Calculated properties

Within HSE06 on r²SCAN geometries (VASP), interstitial hydrogen at a coherent (111) twin boundary in InP in F$\bar{4}$3m, No. 216 (rotational twin, q = +1, referenced to its lowest-energy bulk site on the polar fault's low-energy side) (remark: not checked against measurements; a relaxation didn't converge; uncertain by about 0.005 eV from the potential step across the fault) is found to have a site energy at 0.2 Å from the fault center toward the cation face, next to 1 P of -0.008 eV and a site energy at 3.6 Å from the fault center toward the cation face, next to 1 P of -0.039 eV. Antimony on a gallium site at a coherent twin boundary (CTB) on (111) in GaP in F$\bar{4}$3m, No. 216 (rotation twin boundary, defect charge 0, with respect to the same defect in the bulk) was studied in HSE06 on r²SCAN geometries (VASP) (remark: not checked against measurements), where its E$_{site}$ (hexagonal stacking, 1.2 Å from the fault midplane toward the anion face) equals -0.059 eV and its site energy at 2.0 Å from the fault center toward the cation face (cubic stacking) equals -0.195 eV. The solute element Au at the (111)-oriented free surface of Cu in Fm$\bar{3}$m, No. 225 (unreconstructed Cu(557), A steps ({100} microfacets), 12.4 Å wide terraces, 1 Au atom per 7.6 Å of step edge, with respect to Au replacing a first-layer Cu atom in the middle of the terrace) was studied in RPBE on rescaled PBEsol geometries (remark: not checked against measurements), where its site energy for substitution of a step-edge Cu atom equals -0.05 eV, its substitutional site energy at a surface-layer Cu position at the step bottom equals 0.08 eV, its site energy E$_{site}$ as an adatom attached to the step edge (bulk reference for the extra host Cu atom) equals 0.09 eV and its energy of the terrace adatom site, with the extra Cu atom at its bulk chemical potential equals 0.54 eV. Bi on Ag's site at the coherent twin boundary on (111) in Ag in Fm-3m (relative to its site in the bulk) was studied in RPBE on rescaled r²SCAN geometries (VASP) (remark: not checked against measurements), where its E$_{seg}$ (hexagonal stacking, 0.0 Å from the fault midplane) equals -0.018 eV and its segregation energy in a cubic-stacked layer 2.4 Å from the fault centre equals -0.009 eV. Sc on B's site at the coherent twin boundary on (111) in BP in F-43m (a rotation twin, charge 0, relative to its site in the bulk) was studied in HSE06 on r²SCAN geometries (VASP) (remark: not checked against measurements; a lower structure may be missing), where its E$_{site}$ (hexagonal stacking, 1.0 Å from the fault midplane toward the anion face) equals 0.074 eV and its site energy at 1.6 Å from the fault center toward the cation face (cubic stacking) equals -0.167 eV. Interstitial copper at an intrinsic stacking fault on the (111) plane of C in Fd$\bar{3}$m, No. 227 (q = +1, with respect to the lowest-energy site in the bulk) was studied in HSE06 on r²SCAN geometries (VASP) (remark: not checked against measurements), where its relative energy of the site adjacent to 6 carbon atoms at a distance of 1.1 Å from the middle of the fault equals -1.340 eV.